{"compound": "LiNaMoO4", "space_group": "I-4", "method": "BEEF-vdW", "min. optical phonon freq. at Γ (imag. as negative) [cm^-1]": 137.0}